First-principles data

When a (001)-oriented film of Ba2 Sr2 Zn1 (about 13 Å thick (on the ordered crystal's own axes), with La for the outermost Sr) is calculated with PBEsol+U+SOC, the work function is 2.80 eV.

When a (110) slab of Ni4 P2 Sr1 [Cmmm, No. 65] (14.9 Å film) is calculated with r2SCAN, the work function is 4.49 eV.

When a (001) slab of Al1 Se8 W4 [F-43m, No. 216] (10.1 Å film) is calculated with r2SCAN, the work function is 4.66 eV.

We ran HSE06 on a (110) slab of Ag1 I1 Te1 [C2/m, No. 12] (11.7 Å film) (remark: doubtful) and found that its work function is 5.83 eV.

When a (100) slab of Pd2 Si2 Y1 [I4/mmm, No. 139] (12.3 Å film) is calculated with r²SCAN+SOC, the work function is 4.36 eV.

When a (100) slab of Ag1 Cu2 Mg1 [I-4m2, No. 119] (7.7 Å film) is calculated with LDA, the work function is 4.32 eV.

When a (100)-oriented film of Al1 Ca1 Pt1 (about 7 Å thick, with Sn for the outermost Al) is calculated with SOGGA, the work function is 3.94 eV.

When a (11-20) slab of P4 Sn3 [R-3m, No. 166] (4.1 Å film) is calculated with PBEsol, the work function is 4.64 eV.

We ran r2SCAN on a (100) slab of Eu1 Ge3 Pd1 [I4mm, No. 107] (8.9 Å film) and found that its work function is 4.11 eV.

When a (100) slab of Ge1 La1 Ru1 [P4/nmm, No. 129] (17.2 Å film) is calculated with LDA, the work function is 3.46 eV.

We ran PBEsol on the (110) surface of VCrMnSi [F-43m] (6.0 Å film) (remark: doubtful) and found that its work function is 4.72 eV.

When a (100) slab of Ta8 W1 [I4/mmm, No. 139] (9.8 Å film) is calculated with r2SCAN, the work function is 3.80 eV.

When the (110) surface of Ti2V2Mn [I4/mmm] (6.4 Å film) is calculated with r²SCAN+rVV10 (remark: doubtful), the work function is 4.57 eV.

When the (11-20) surface of BaAuSn [P63/mmc] (4.7 Å film) is calculated with PBEsol, the work function is 3.41 eV.

When the (100) surface of Zr3SiN [Cmcm] (3.4 Å film) is calculated with r²SCAN+SOC, the work function is 3.18 eV.

When a (100) slab of Ca1 Cu1 Sn1 [P4/nmm, No. 129] (11.1 Å film) is calculated with PBEsol, the work function is 3.62 eV.

We ran r2SCAN on a (100) slab of Au2 Sn2 Sr1 [P4/nmm, No. 129] (9.3 Å film) and found that its work function is 3.92 eV.

When a (10-10) slab of Ba1 Pt3 [R-3m, No. 166] (3.9 Å film) is calculated with HSE12s, the work function is 2.94 eV.

When a (10-10)-oriented film of Cu1 Pb1 Y1 (about 8 Å thick, with Ag for the outermost Cu) is calculated with PBEsol, the work function is 4.50 eV.

We ran PBEsol on neutral As_Te (6-fold site) in a sheet of As2 Te3 (35-atom cell) and found that its work function is 4.87 eV.

When the (101) surface of Ni2AuSn [I4/mmm] (8.8 Å film) is calculated with r2SCAN, the work function is 4.70 eV.

We ran HSE06 on a (10-10) film of Zr6CuAs2 (about 13 Å thick (on the ordered crystal's own axes)) and found that its work function is 3.64 eV.

We ran r2SCAN on a (001) slab of Fe3 Ni2 Pt4 [C2/m, No. 12] (7.6 Å film) and found that its work function is 4.21 eV.

When the (010) surface of FeAsSe [P21/c] (14.5 Å film) is calculated with WC, the work function is 4.66 eV.